{"compound": "3-layer stack of α-In2Se3-type In2S3 (fourfold side down) in AbBcA BaAcB AbBcA stacking", "system": "sites lettered from the bottom, anions in capitals", "method": "rev-vdW-DF2 with spin-orbit coupling", "remark": "not checked against measurements; rough, as the gap is nearly or fully closed", "layer-resolved CBM weight (layer 2, numbered bottom to top) [%]": 0.00, "layer-resolved CBM weight (layer 3, numbered bottom to top) [%]": 99}